DFT results

optB88-vdW on rev-vdW-DF2 geometries run on (100) face of bare copper, ordered monolayer of the carboxylic acid C13H26O2 (R-COOH → RCOO* + ½ H2, R = dodecyl), 4.51 molecules per nm², 2 per cell (remark: not checked against measurements) finished: grafting energy per molecule from the vapour onto the ungrafted surface (favourable when negative) = -2.38 eV
r2SCAN+rVV10 on rev-vdW-DF2 geometries run on HfO2(-111) (monoclinic, clean surface), ordered monolayer of the thiol C18H38S (R-SH → RS* + H*, R = octadecyl, H* on a surface anion), 2.29 molecules per nm², 1 per cell (remark: not checked against measurements) finished: grafting energy per molecule from the vapour onto the ungrafted surface (favourable when negative) = -3.26 eV